Crystal	Symmetry	System	Theory	Remark	Result
rearranged form of amorphous HfO2 with F, then modified (added HF: 6.7 per nm²)	-	recoil ejection of HfF5 from the surface, kick along the outward normal to the group HfF5 as a whole with ligands that it shared with its neighbours, which has 2 Hf-F and 3 F-Hf bonds to the surface and whose Hf lies 1.62 Å below the highest atom, 1.19 nm² cell at 0 K	r2SCAN molecular dynamics	not checked against measurements; it probably comes clear as an ion, and the cost of making it neutral is counted; may be off, as the trajectory didn't conserve energy well; a learned potential made the glass; the threshold for a recoil of one of its atoms alone could be quite different	recoil energy at the ejection threshold 12.7 eV; recoil threshold energy normalised by the frozen-atom removal energy 1.00
Si(CH₃)(OH)₂–NHSiH₃ + H2O (aqueous Si–N cleavage assisted by NH₃, SiCN cluster model)	-	microsolvated by 3 extra waters, 1 mol/L etchant, associative route	ωB97M-V/SMD//B3LYP-D4	this method missed its lab check	electronic energy change on forming the reactant complex from the isolated reactants -43.4 kJ mol⁻¹; electronic energy of TS1 (Si–O bond formation and H transfer) relative to the separated reactants 0.2 kJ mol⁻¹; electronic energy of INT1 (adduct) relative to the isolated reactants -20.1 kJ mol⁻¹; relative electronic energy of TS2 (H transfer, separated reactants as zero) 7.4 kJ mol⁻¹; INT2 (adduct) electronic energy relative to infinitely separated reactants -36.5 kJ mol⁻¹; ΔE_el of the Si–N bond-breaking transition state TS3 vs. separated reactants -35.0 kJ mol⁻¹
rutile titanium dioxide	-	Hg at the Ti position (Hg_{Ti}), overall spin moment 0 μB when the defect charge is +2, 1 μB when it is +1	DD-r2SCAN	one charge is never the lowest (negative U); depends on the cell's size; such values missed their lab check	lattice relaxation energy in charge state +2, starting from the relaxed structure of charge state +1 0.89 eV; S (q = +2, from the q = +1 geometry) 17; ħΩ (charge +2, +2/+1 configuration coordinate) 44 meV; lattice relaxation energy in charge state +1, starting from the relaxed structure of charge state +2 1.03 eV; S (q = +1, from the q = +2 geometry) 20; ħΩ (charge +1, +2/+1 configuration coordinate) 45 meV
aqueous reaction in which water splits the Si-O bond of the Zr-silicate cluster SiF₃-OZr(OH)₃	-	associative reaction in pure water with 3 more waters included explicitly	ωB97M-V/SMD//B3LYP-D4	this method missed its lab check; the metal has fewer neighbors than in many solids, so may react far more easily than its film; the metal may hold too few waters; forms with a further bridge, which can be much lower, were left out	gas-phase electronic component of the free-energy barrier at 25 °C -23.8 kJ mol⁻¹; continuum solvation correction ΔΔG_solv to the free-energy barrier at 25 °C 72.5 kJ mol⁻¹; ΔZPE term of the free-energy barrier ΔG‡ at 25 °C -5.8 kJ mol⁻¹; thermal enthalpy correction to ΔG‡ (excluding ZPE) at 25 °C -5.4 kJ mol⁻¹; −TΔS contribution to ΔG‡ at 25 °C 11.1 kJ mol⁻¹
phosphosilicate glass with one P to eight Si (modelled as Si32P4O74)	-	reaction P-O + HBr → P-Br + H-O of one molecule with one P-O bond, at one 1.56 Å bond picked as typical, with the attacked P bonded to 4 O, and the leaving O to 1 P and 1 Si at an angle of 127° to the bond	r2SCAN+rVV10	the glass is a bond-switching model	ZPE(pre-reaction complex) − ZPE(free molecule) − ZPE(empty glass) 0.04 eV; ZPE(products) − ZPE(free reactant molecule) − ZPE(empty glass) 0.13 eV
amorphous gallium zinc oxide with an atomic Ga:Zn ratio of 2:1	-	O atom (neighbours Ga at 1.86 Å (which has 4 O), Ga at 1.92 Å (5 O), Zn at 1.97 Å (5 O), Zn at 2.16 Å (3 O); 3.04 Å from the defect) at an O vacancy with one H 2.0 Å away (charge -1; as H on metal; the missing O was bonded to 2 Ga and 2 Zn; the metals nearest to the vacant site are Ga at 1.5 Å, Zn at 1.6 Å, Ga at 2.0 Å, Zn at 2.7 Å and Zn at 2.8 Å)	r2SCAN	not checked against measurements; a learned potential made the glass; metals trap two of the electrons; without the cell's charged background, about 0.2 eV higher per unit of positive charge; with the core hole its sign may differ	ΔE_B(O 1s, initial state) with respect to the pristine-film O average -0.02 eV; ΔE_B(O 1s, initial state) with respect to the same site in the defect-free cell 0.36 eV
homogeneous gas-phase protolytic reaction between Ta(CH₃)₂Cl₂I and HI producing Ta(CH₃)Cl₂I₂ and CH₄	-	-	CCSD(T)//ωB97X-D3(BJ)	the same calculation in ωB97M-V missed its lab check on transition metals' reaction enthalpies	H(products) − H(reactants) at 298 K -129.1 kJ mol⁻¹
Hf₀.₅Zr₀.₅O₂ in the tetragonal P42/nmc structure with Zn replacing 3.12% of the cations, charge-balanced by vacancies on 1.56% of the O sites	-	+2% biaxial strain relative to the polar phase's (111) plane, lowest-energy orientation for this phase, one Zr₁₆Hf₁₅ZnO₆₃ SQS cell	HSE06 on r2SCAN+rVV10 geometries	the same calculation in r2SCAN+rVV10 missed its lab check; the tetragonal cell is distorted, and is tetragonal only on average	energy above the polar Pca2_1 film 12.6 meV per formula unit
La-doped polar orthorhombic HfO₂ (Pca2₁) with La on 6.25% of cation sites and charge-compensating vacancies on 1.56% of O sites	-	(001) epitaxial film, biaxial strain of -3%, alloy modelled by one Hf₃₀La₂O₆₃ SQS, spatially uniform switching by oxygen transit through the metal planes, via Pbcm	r2SCAN+rVV10	-	saddle-point volume per cation site 32.45 Å^3; computed bandgap energy (at the transition state) 3.83 eV
cubic RuAl (ruthenium aluminide)	Pm3̄m, No. 221	vacancy-assisted Rh migration, substitutional on the Ru site, paired with V_Ru	PBEsol on r2SCAN geometries	the same calculation in r2SCAN missed its lab check	activation energy of diffusion at a fixed vacancy concentration 2.31 eV
pristine wurtzite ZnO(101̄0)	-	S atom (bonded to H and C, and to Zn of the surface) of intact adsorbed EtSH, θ = 0.75 nm⁻²	HSE06 ΔSCF on r2SCAN+rVV10 geometries	its lab check passed, but had no case like this; at best metastable, as a reacted form is lower	BE(S 2p3/2) relative to E_vac of the surface prior to adsorption (single-line experimental calibration) 169.64 eV
amorphous indium zinc oxide with an atomic In:Zn ratio of 5:1	-	In atom (bonded to 6 O at 2.11 to 2.54 Å), quenched sample no. 5, free of defects	r2SCAN with semicore states	such values missed their lab check, which had only other elements; a learned potential made the glass	¹¹⁵In quadrupolar coupling constant C_Q -269 MHz
non-polar orthorhombic (Pbcn) Hf0.5Zr0.5O2 with S on 6.25% of the anion sites	-	zero stress, one Hf₁₆Zr₁₆O₆₀S₄ special quasirandom structure (SQS)	r2SCAN+rVV10	-	volume per cation 37.60 Å^3
ordered Hf₀.₅Zr₀.₅O₂	Pc, No. 7	vacancy–W complex (V_{O}–W_{Hf}), polar orthorhombic phase, Hf and Zr in alternate (001) planes, charge -1, spin 1/2, on the O site with 1 Hf and 2 Zr at a mean 2.11 Å, about C1 symmetry, nucleus: Zr with 6 O at 2.15 to 2.40 Å and 1 W at 2.81 Å, 2.81 Å from the atom with the most spin	r2SCAN on HSE06 geometries	hardly checked against measurements for such a metal; this charge is never the stable one; the ground state is unsure; the isotropic part is numerically unsure by about 3 MHz; the isotropic part lacks core polarization; in a test radical the isotropic part was over 25% off the all-electron value	⁹¹Zr isotropic hyperfine coupling constant 18.0 MHz
(001)-oriented tetragonal SrTiO₃ with a clean SrO-terminated surface	-	etch step CHF3(g) → CHF2 (on 1 O and 2 Sr) + F (on 4 Sr and 1 Ti), with the surface's Ti-O, Sr-O and Sr-O parted (CHF3 breaking its C-F bond), cell area 1.21 nm²	RPBE//r2SCAN+rVV10	not checked against measurements	reaction energy referenced to the separated reactants -2.73 eV
m-zirconium dioxide	-	O–Ti complex (Oᵢ–Ti_{Zr}), charge -2, atom: Zr with 8 O at 2.07 to 2.40 Å, 2.1 Å from the defect	PBEsol ΔSCF on r2SCAN geometries	such values missed their lab check, which had only other elements	Zr 3d core-electron binding energy shift (ΔCEBE) relative to the pristine lattice -0.56 eV
periclase (magnesium oxide)	-	Ti at the Mg position (Ti_{Mg}), overall spin moment 0 μB when the defect charge is +2, 1 μB when it is +1	r2SCAN	such values missed their lab check	lattice relaxation energy in charge state +2, starting from the relaxed structure of charge state +1 1.20 eV; S (q = +2, from the q = +1 geometry) 15; ħΩ (charge +2, +2/+1 configuration coordinate) 76 meV; lattice relaxation energy in charge state +1, starting from the relaxed structure of charge state +2 1.23 eV; S (q = +1, from the q = +2 geometry) 16; ħΩ (charge +1, +2/+1 configuration coordinate) 74 meV
wurtzite aluminum nitride	-	Ir at the Al position (Ir_{Al}), charge -1, spin 3/2, about C3v symmetry, nucleus: Ir with 4 N at 2.10 to 2.14 Å, part of the defect and with the most spin	PBEsol on HSE06 geometries	-	spin-up minus spin-down electron count in the atom's Voronoi cell 1.717 electrons
MgZnO₂:Nb (space group Pmc2₁) with Nb substituting 6.25% of Zn, [Nb_Zn] = 1.3×10²¹ cm⁻³	-	ordered alloy phase, periodic dopants in the neutral charge state, lattice vectors of the r2SCAN-relaxed undoped host	r2SCAN	not checked against measurements	spin-orbit correction to the Fermi energy measured from the conduction band minimum of the undoped host with rigid bands at the same electron density 0.000 eV
cubic ordered In₀.₂₅Al₀.₇₅As	P4̄3m, No. 215	Hf at the Al position (Hf_{Al}), alloy with ordered site occupancies	r2SCAN with HSE06 band edges + a polaron self-interaction correction	this method missed its lab check on levels	zero-phonon line for hole capture in charge state 0 1.61 eV; E_rel (h⁺ capture at q = 0) 0.11 eV; emission bandwidth at room temperature for hole capture by a center of charge 0 0.18 eV
amorphous Hf₀.₅Zr₀.₅O₂/amorphous SiO₂ heterostructure	-	Hf atom (bonded to 6 O at 1.97 to 2.51 Å; 2.6 Å from the defect's centre; 0.7 Å into the amorphous Hf0.5Zr0.5O2 from the interface) at an O vacancy (charge +2; 2.7 Å into the amorphous Hf0.5Zr0.5O2 from the interface) in a stack	r2SCAN ΔSCF on HSE06 geometries	atoms' shifts narrowly missed their lab check; one small model of the interface; includes a wider rearrangement of the stack; atoms move off their sites; the frozen core made Hf's shifts 21% too large in test molecules	E_B(Hf 4f, with defect) − E_B(Hf 4f, same atom without defect) 0.97 eV
quartz (silica)	P3₂21, No. 154	Li–N complex (Liᵢ–N_{O}), net magnetization 1 μB (q = -1), 0 μB (q = -2), metastable geometry for q = -1	r2SCAN	one charge is never the lowest (negative U); the pair isn't bound at some charges; this method missed its lab check	(−2/−1) double acceptor level above the valence band 6.04 eV; (−2/−1) double acceptor level below the conduction band 0.57 eV
interstitial O₂ in amorphous In-Ga-O (In:Ga = 1:5)	-	next to a void, where at charge 0 it settles as triplet-state O₂, both O atoms lacking metal bonds, Fermi level at the bottom of the conduction band, O₂ gas as the reference state	HSE06 (relaxed in HSE06)	a learned potential made the glass; not checked against measurements, and a related check on crystals missed; without dispersion; one site in one model	E_form, charge state 0 0.63 eV; E_form, charge state -1 -0.59 eV; E_form, charge state -2 -1.28 eV
W(CH₃)₆ on Si-terminated tetragonal WSi₂(112) with 6.4 preadsorbed Cl atoms per nm²	-	A = 1.24 nm²	RPBE//rev-vdW-DF2	the layer has a lower arrangement that the search missed; may include a further rebuilding of the surface; a rough estimate, and no saddle; the path's top lies elsewhere	energy cost of forcing the molecule through the layer, with respect to the gas 4.53 eV